Computed values

crystal & case & method & remark & E$_{seg}$,min (from a bulk Mo substitutional site, negative if bound) [eV] \\
\hline
Ge at the Σ11 (332) symmetric tilt grain boundary about [1-10] in bcc Mo & one solute atom per 0.93 nm² & r2SCAN & this method missed its lab check & -0.73 \\